Computed values

(10$\bar{2}$)-oriented As$_2$PdPtSr surface (space group P2$_1$/c)
functional: r2SCAN+rVV10
γ$_{surf}$: 0.9 J/m2

(10$\bar{1}$0)-oriented Nb$_3$Se$_4$ surface (space group P6$_3$/m)
functional: r2SCAN
γ$_{surf}$: 0.6 J/m2

(001)-oriented GaInP$_2$S$_8$ surface (space group P222)
functional: r2SCAN+rVV10
γ$_{surf}$: 0.1 J/m2

Cs2PbO3 (space group Cmcm), (110) surface
functional: r2SCAN
γ$_{surf}$: 0.3 J/m2

CdGeO$_3$ (cadmium metagermanate) (space group C2/c), (010) slab
functional: r2SCAN
γ$_{surf}$: 0.7 J/m2

(001)-oriented scheelite-type yttrium orthovanadate surface (space group I4$_1$/a)
functional: r2SCAN
γ$_{surf}$: 0.8 J/m2

HgWO4 (space group C2/c), (111) surface
functional: r2SCAN
γ$_{surf}$: 0.4 J/m2

Ba$_2$YTaO$_6$ (barium yttrium tantalate) (space group I4/m), (121) slab
functional: r2SCAN
γ$_{surf}$: 1.4 J/m2

(101)-oriented GaPt$_2$Zn surface (space group P4/mmm)
functional: r2SCAN+rVV10
γ$_{surf}$: 1.6 J/m2

(11$\bar{2}$0)-oriented CoFe$_4$Th surface (space group P$\bar{6}$m2)
functional: r2SCAN
γ$_{surf}$: 1.9 J/m2

(012)-oriented Co$_2$Mn$_3$O$_8$ surface (space group Pmn2$_1$)
functional: r2SCAN
remark: may be polar
γ$_{surf}$: 1.3 J/m2

(001)-oriented PbSc$_2$Te$_4$ surface (space group P2/m)
functional: r2SCAN
γ$_{surf}$: 0.2 J/m2